tetragonal MgVIr2 [P4/mmm, #123] by DFT (r2SCAN) => interband ε2 (0.5 eV) 22, interband ε2 (0.75 eV) 21, interband ε2 (1 eV) 35, interband ε2 (1.25 eV) 26, interband ε2 (1.5 eV) 25, interband ε2 (2 eV) 24
rhombohedral Sc2Zn15Ga2 [R-3m, #166] by DFT (r2SCAN) => interband ε2 (0.5 eV) 67, interband ε2 (0.75 eV) 56, interband ε2 (1 eV) 53, interband ε2 (1.25 eV) 39, interband ε2 (1.5 eV) 35, interband ε2 (2 eV) 32
tetragonal SrNiGa [P4/nmm, #129] by DFT (r2SCAN) => interband ε2 (3 eV) 5.7, interband ε2 (5 eV) 3.3
rhombohedral LaHf4Se8 [R-3m, #166] by r²SCAN+rVV10 => interband ε2 (3 eV) 4.6, interband ε2 (5 eV) 6.7
tetragonal Zr2Rh2Sn [P4/mbm, #127] by DFT (r2SCAN) => interband ε2 (3 eV) 19, interband ε2 (5 eV) 12
orthorhombic SrAg4Si2 [Cmmm, #65] by DFT (r2SCAN) => interband ε2 (0.5 eV) 27, interband ε2 (0.75 eV) 25, interband ε2 (1 eV) 16, interband ε2 (1.25 eV) 13, interband ε2 (1.5 eV) 12, interband ε2 (2 eV) 9.7
hexagonal Mg2AgAl3 [P63/mmc, #194] by DFT (r2SCAN) => interband ε2 (3 eV) 12, interband ε2 (5 eV) 2.4
Ti3InC2 [P63/mmc] by DFT (r2SCAN) => interband ε2 (0.5 eV) 47, interband ε2 (0.75 eV) 27, interband ε2 (1 eV) 22, interband ε2 (1.25 eV) 19, interband ε2 (1.5 eV) 18, interband ε2 (2 eV) 22
Mn2Fe [I4/mmm] by DFT (r2SCAN) => interband ε2 (0.5 eV) 82, interband ε2 (0.75 eV) 51, interband ε2 (1 eV) 31, interband ε2 (1.25 eV) 28, interband ε2 (1.5 eV) 31, interband ε2 (2 eV) 29
tetragonal Mg7Zn [I4/mmm, #139] by DFT (r2SCAN) => interband ε2 (0.5 eV) 120, interband ε2 (0.75 eV) 92, interband ε2 (1 eV) 50, interband ε2 (1.25 eV) 38, interband ε2 (1.5 eV) 20, interband ε2 (2 eV) 8.2
orthorhombic La3Rh2Zn2Si4 [Immm, #71] by DFT (r2SCAN) => interband ε2 (0.5 eV) 44, interband ε2 (0.75 eV) 30, interband ε2 (1 eV) 27, interband ε2 (1.25 eV) 25, interband ε2 (1.5 eV) 17, interband ε2 (2 eV) 19
monoclinic CsCuPaS4 [P21/m, #11] by r²SCAN+rVV10 => interband ε2 (3 eV) 4.3, interband ε2 (5 eV) 3.9
monoclinic LaSi2 (lanthanum disilicide) [C2/m, #12] by DFT (r2SCAN) => interband ε2 (0.5 eV) 57, interband ε2 (0.75 eV) 46, interband ε2 (1 eV) 41, interband ε2 (1.25 eV) 27, interband ε2 (1.5 eV) 20, interband ε2 (2 eV) 15
hexagonal Fe3Al2Ge [P63/mmc, #194] by DFT (r2SCAN) => interband ε2 (0.5 eV) 41, interband ε2 (0.75 eV) 33, interband ε2 (1 eV) 30, interband ε2 (1.25 eV) 30, interband ε2 (1.5 eV) 24, interband ε2 (2 eV) 21
Mg3W2Al18 [Fd-3m] by DFT (r2SCAN) => interband ε2 (0.5 eV) 114, interband ε2 (0.75 eV) 69, interband ε2 (1 eV) 52, interband ε2 (1.25 eV) 59, interband ε2 (1.5 eV) 55, interband ε2 (2 eV) 40
tetragonal LaGa5 [I4/mmm, #139] by DFT (r2SCAN) => interband ε2 (0.5 eV) 68, interband ε2 (0.75 eV) 55, interband ε2 (1 eV) 54, interband ε2 (1.25 eV) 43, interband ε2 (1.5 eV) 40, interband ε2 (2 eV) 28
rhombohedral BaGeF [R-3m, #166] by DFT (r2SCAN) => interband ε2 (3 eV) 13, interband ε2 (5 eV) 3.8
cubic HfNbRu2 [Fm-3m, #225] by DFT (r2SCAN) => interband ε2 (0.5 eV) 76, interband ε2 (0.75 eV) 36, interband ε2 (1 eV) 20, interband ε2 (1.25 eV) 20, interband ε2 (1.5 eV) 19, interband ε2 (2 eV) 24
tetragonal Sr2ZnPtO6 [I4/m, #87] by DFT (r2SCAN) => interband ε2 (0.5 eV) 5.5, interband ε2 (0.75 eV) 7.9, interband ε2 (1 eV) 6.5, interband ε2 (1.25 eV) 4.2, interband ε2 (1.5 eV) 4.7, interband ε2 (2 eV) 2.2
tetragonal La2Ni4SnP3 [P-4m2, #115] by DFT (r2SCAN) => interband ε2 (0.5 eV) 51, interband ε2 (0.75 eV) 32, interband ε2 (1 eV) 18, interband ε2 (1.25 eV) 18, interband ε2 (1.5 eV) 15, interband ε2 (2 eV) 15
Sc3RhAg2 [Cmmm] by DFT (r2SCAN) => interband ε2 (3 eV) 8.9, interband ε2 (5 eV) 8.0
tetragonal Sr2PdCuN [P4/mmm, #123] by DFT (r2SCAN) => interband ε2 (0.5 eV) 15, interband ε2 (0.75 eV) 11, interband ε2 (1 eV) 10, interband ε2 (1.25 eV) 12, interband ε2 (1.5 eV) 12, interband ε2 (2 eV) 14
Ga4Sn [C2/m] by DFT (r2SCAN) => interband ε2 (0.5 eV) 93, interband ε2 (0.75 eV) 87, interband ε2 (1 eV) 97, interband ε2 (1.25 eV) 85, interband ε2 (1.5 eV) 50, interband ε2 (2 eV) 26
Sr3Ag2Zn9 [Immm] by DFT (r2SCAN) => interband ε2 (0.5 eV) 100, interband ε2 (0.75 eV) 63, interband ε2 (1 eV) 43, interband ε2 (1.25 eV) 36, interband ε2 (1.5 eV) 29, interband ε2 (2 eV) 13